Simulation summary

formula, space group, functional, result
La2Ga3Sn3, "Pmmm, orthorhombic", DFT (r2SCAN), elastic constant (C11) 97.8 GPa; elastic constant (C12) 41.6 GPa; elastic constant (C13) 39.5 GPa; elastic constant (C22) 94.0 GPa; elastic constant (C23) 51.9 GPa; elastic constant (C33) 78.0 GPa
Sr2Ni2Cu15, "R-3m, rhombohedral", DFT (r2SCAN), unscreened plasma energy of free electrons 4.38 eV; least unscreened plasma energy over polarisations 4.02 eV; lowest plasmon 7.68 eV; plasmonic quality −ε1/ε2 at 633 nm 0.63; sunlight absorbed by an opaque piece 31 %; daylight through a 10 nm film 29 %
K2InAs2, "C2/m, monoclinic", r²SCAN+rVV10, resistivity times mean free path along worst axis 511 ×10⁻¹⁶ Ω m²
Mg2Rh2AgZn5, "P4/mbm, tetragonal", DFT (r2SCAN), states at the Fermi level per eV per atom of its element (Rh 4d) 0.37; states at the Fermi level per eV per atom of its element (Ag 4d) 0.035; states at the Fermi level per eV per atom of its element (Zn 3d) 0.007
scandium monosulphide, "P63/mmc, hexagonal", DFT (r2SCAN), bulk modulus 105 GPa
MgV3O9, "C2/c, monoclinic", DFT (r2SCAN), net magnetic moment 0.08 μB/atom
Hf2Se3, Cc, DFT (r2SCAN), nearest neighbours (Hf–Se) 2.57 Å
delafossite PdRhO2, -, DFT (r2SCAN), states at the Fermi level 0.15 per eV per atom
LiAc2FeO6, Fm-3m, r²SCAN+U, mean Bader charge (Li) 0.90 e; mean Bader charge (Fe) 1.97 e; mean Bader charge (Ac) 2.30 e; mean Bader charge (O) -1.25 e
ScAg8, I4/mmm, DFT (r2SCAN), interband ε2 (0.5 eV) 112; interband ε2 (0.75 eV) 52; interband ε2 (1 eV) 35; interband ε2 (1.25 eV) 21; interband ε2 (1.5 eV) 15; interband ε2 (2 eV) 8.3
MoNi2Pt2, C2/m, DFT (r2SCAN), elastic constant (C44) 151 GPa; elastic constant (C55) 94.8 GPa; elastic constant (C66) 136 GPa; elastic constant (C15) 52.6 GPa; elastic constant (C25) -5.7 GPa; elastic constant (C35) -18.9 GPa
ordered CaIn0.25Ga0.75, "Pmm2, orthorhombic", DFT (r2SCAN), elastic constant (C11) 39.5 GPa; elastic constant (C12) 28.3 GPa; elastic constant (C13) 24.9 GPa; elastic constant (C22) 89.8 GPa; elastic constant (C23) 22.8 GPa; elastic constant (C33) 82.3 GPa
Sc3AgC, "Imma, orthorhombic", DFT (r2SCAN), density 4.64 g/cm³
Ti4AuAlC2, "P-6m2, hexagonal", DFT (r2SCAN), "electrons per atom (filled shells, Ti 3d) 2.8; band centre from the Fermi level (filled shells, Ti 3d) -2.28 eV; electrons per atom (filled shells, Au 5d) 9.6; band centre from the Fermi level (filled shells, Au 5d) -4.78 eV; electrons per atom (filled shells, Al 3p) 2.4; band centre from the Fermi level (filled shells, Al 3p) -2.49 eV"
Ba3Cu4As4, "C2/m, monoclinic", DFT (r2SCAN), shear modulus 33.1 GPa; Young's modulus 79.3 GPa; Poisson ratio 0.20; density 6.14 g/cm³; hydrostatic bulk modulus 38.6 GPa; universal anisotropy index 0.91
SrNi2BiSb, P21/m, DFT (r2SCAN), absorption of a small sphere in water (400 to 700 nm) 20 μm²/μm³; absorption of a small sphere in water (700 to 1350 nm) 8.6 μm²/μm³
Ba3Mo2O6N2, "R-3m, rhombohedral", hybrid DFT (HSE06), calculated least direct gap 4.50 eV; calculated band gap with spin-orbit coupling 4.33 eV
CaPt3P, "P4mm, tetragonal", DFT (r2SCAN), bulk modulus 157 GPa
Sr2PdGa2, "C2/m, monoclinic", DFT (r2SCAN), bulk modulus 43 GPa
La6N3S4Cl, Pnma, DFT (r2SCAN), distance to the next valence band 0.00 eV
PaVO5, "C2/c, monoclinic", DFT (r2SCAN), energy above hull 0.0 meV/atom; cohesive energy 6.78 eV/atom; density 5.04 g/cm³; formation energy with spin-orbit coupling -3.193 eV/atom
BaCuSnP, P4/nmm, r²SCAN+rVV10, "electrons per atom (filled shells, Ba 5p) 6.0; band centre from the Fermi level (filled shells, Ba 5p) -13.51 eV; electrons per atom (filled shells, Cu 3d) 9.7; band centre from the Fermi level (filled shells, Cu 3d) -3.17 eV; electrons per atom (filled shells, Sn 5s) 1.5; band centre from the Fermi level (filled shells, Sn 5s) -7.02 eV"
Na8PbO6, "R-3, rhombohedral", DFT (r2SCAN), hole mass (in the ab plane) 10 m_e; hole mass (along c) 14 m_e
LiTlTe2, "I-42d, tetragonal", r²SCAN shifted to the HSE06 gap + spin-orbit coupling, refractive index at 589 nm (across c) 3.56; refractive index at 589 nm (along c) 3.54